Simulation summary

1. protonolysis channel of the gas-phase HfCl4 + (CH3)3CNH2 reaction leading to Hf((CH3)3CNH)Cl3 + HCl: ωB97X-D3(BJ) interatomic distance R(Hf-N) of the newly created bond in the first product 1.99 Å, Mayer bond order of the new Hf-N bond in the first product 1.21, Hf Hirshfeld charge (first product) 0.66 e, newly formed H–Cl bond distance in product 2 1.28 Å, Mayer bond order of the new H-Cl bond in the second product 0.99
2. the first intermediate in the aqueous cleavage of the Hf-N bond of HfF3-NH2 (a cluster model of the oxidised surface of a nitride of Hf) by H2O2 (keeping its O-O bond), 3 further explicit waters, etchant at 1 mol/L, a path on which the metal first binds the new group; at this point: with the bond whole and a new group other than water on the metal: B3LYP-D4/C-PCM r(Hf–N_leaving) 2.388 Å
3. third transition state in the aqueous cleavage of the Hf-N bond of HfF3-NHHf(OH)3 (a cluster model of the oxidised surface of a nitride of Hf) by HF2⁻, 3 further explicit waters, etchant at 1 mol/L, a path on which the metal first binds the new group; at this point: Hf-N breaks: B3LYP-D4/C-PCM r(Hf–N_leaving) 3.294 Å, unsigned wavenumber of the imaginary mode 78 1/cm
4. gas-phase reaction Hf(NH2)3F + NH3 → Hf(NH2)4 + HF: ωB97X-D3(BJ) interatomic distance R(Hf-N) of the newly created bond in the first product 2.05 Å, Mayer bond order of the new Hf-N bond in the first product 1.09, Hf Hirshfeld charge (first product) 0.78 e, newly formed H–F bond distance in product 2 0.93 Å, Mayer bond order of the new H-F bond in the second product 0.97